{"formula": "SrPt3Al2", "sg": "P6/mmm", "xc": "r2SCAN", "imaginary part of the dielectric constant due to interband transitions at 3 eV": 4.6, "imaginary part of the dielectric constant due to interband transitions at 5 eV": 4.8}
{"formula": "LuSi", "sg": "Cmcm", "xc": "r2SCAN", "imaginary part of the dielectric constant due to interband transitions at 3 eV": 16, "imaginary part of the dielectric constant due to interband transitions at 5 eV": 10}
{"formula": "ordered W0.5Mo0.5Te2", "sg": "Cmm2", "xc": "r2SCAN shifted to the HSE06 gap + SOC", "theoretical absorption onset energy minus bandgap [eV]": 0.07, "threshold energy for direct absorption of 10 per micrometer [eV]": 1.68, "direct contribution to the absorption coefficient at 589 nm [per μm]": 25, "ideal PCE at 0.5 μm absorber thickness (direct transitions only) [%]": 30.4}
{"formula": "Sr2Ir2InSn3", "sg": "Cm", "case": "recoil-free γ-ray resonance absorption by iridium-193", "xc": "r2SCAN", "mean isomer shift δ with respect to metallic iridium [mm/s]": -0.08}